compound  space group  case  functional  ΔEf [eV atom⁻¹]  measured
rhombohedral InZnPTe  R3m, No. 160  -  r²SCAN+rVV10  -0.44  -
tetragonal Mg₇PbAg₁₆O₃₂  I-4, No. 82  -  r2SCAN meta-GGA  -0.81  -
CaPtF6  R-3  -  r²SCAN0  -2.68  -
tetragonal RuMgGe  P4/nmm, No. 129  -  r2SCAN meta-GGA  -0.37  -
Pt7SnSi2  I4/mmm  -  r2SCAN meta-GGA  -0.63  -
tetragonal InCu₂BS₄  I-4, No. 82  -  HSE06 hybrid DFT  -0.53  -
Sr3CdO4  Pm-3m  -  r2SCAN meta-GGA  -2.52  -
cubic In₂Ni₂₁P₆  Fm-3m, No. 225  -  r2SCAN meta-GGA  -0.41  -
Ti6As2O  C2/m  -  r2SCAN meta-GGA  -1.25  -
orthorhombic AlZnPSe  Pmn2₁, No. 31  -  r²SCAN+rVV10  -0.77  -
tetragonal Mg₇BiAg₁₆O₃₂  I-4, No. 82  spin polarization neglected  r2SCAN meta-GGA  -0.82  -
triclinic VTa₇Li₈O₂₄  P1, No. 1  -  r2SCAN meta-GGA  -2.77  -
K2Pb2O3  I213  -  r²SCAN+rVV10  -1.45  -
triclinic La₂Ta₂TeO₂₄P₄S  P1, No. 1  -  HSEsol  -2.46  -
senarmontite (diantimony trioxide)  -  spin polarization neglected  r2SCAN meta-GGA  -1.41  Sb4O6 (cubic, Fd-3m): formation enthalpy = -1409.2 kJ/mol (298 K)
monoclinic Ga₈PdGe₃Br₃₂  C2/m, No. 12  -  rev-vdW-DF2  -0.70  -
triclinic gadolinium disilicate  -  -  r2SCAN meta-GGA  -3.44  -
monoclinic CrNi₂Se₄  C2/m, No. 12  -  r2SCAN meta-GGA  -0.48  -
hexagonal Ga₃Ta₅N  P6₃/mcm, No. 193  -  r2SCAN meta-GGA  -0.57  -
orthorhombic FeHoSi₃  Cmmm, No. 65  -  r2SCAN meta-GGA  -0.46  -
cubic Ni₂Ta₄N  Fd-3m, No. 227  -  r2SCAN meta-GGA  -0.68  -
orthorhombic strontium pyroniobate  Cmc2₁, No. 36  -  r2SCAN meta-GGA  -3.21  -
orthorhombic SnSe₃  Cmcm, No. 63  -  rev-vdW-DF2  -0.16  -
NbVO4  P21/c  -  r²SCAN+U  -2.81  -
monoclinic CuRbTe₂  P2₁/c, No. 14  -  r²SCAN+rVV10  -0.49  -
tetragonal IrFeO₄  I4₁md, No. 109  -  HSE06 hybrid DFT  -1.08  -
rhombohedral BiRbSe₂  R-3m, No. 166  -  r²SCAN+rVV10  -0.92  -
hexagonal ZnBaGe  P6₃/mmc, No. 194  -  r2SCAN meta-GGA  -0.60  -
monoclinic MoNb₃Se₈  Pm, No. 6  -  rev-vdW-DF2  -0.82  -
Co(C5H3ON4)(N3)·H2O  P21/c  -  r²SCAN+rVV10  -0.02  -
rhombohedral Ga₇Cs  R-3m, No. 166  -  r2SCAN meta-GGA  -0.16  -
orthorhombic AgSbS  Pnma, No. 62  -  r2SCAN meta-GGA  -0.14  -